formula	case	method	Bader atomic charge at a single Hf site (distance to defect centre: 1.8 Å) [e]	Bader atomic charge at a single Hf site (distance to defect centre: 2.0 Å) [e]	O Bader charge averaged over 2 atoms located 2.4 Å from the center of the defect [e]	Bader atomic charge at a single Hf site (distance to defect centre: 2.4 Å) [e]	O Bader charge averaged over 2 atoms located 2.7 Å from the center of the defect [e]	Bader atomic charge at a single Hf site (distance to defect centre: 2.9 Å) [e]
baddeleyite-type hafnium oxide	O vacancy complexed with the H interstitial (V(O)–Hᵢ), charge state -1, at the O site coordinated by 4 Hf at 2.14–2.25 Å	DFT (r2SCAN)	2.33	2.38	-1.35	2.53	-1.30	2.09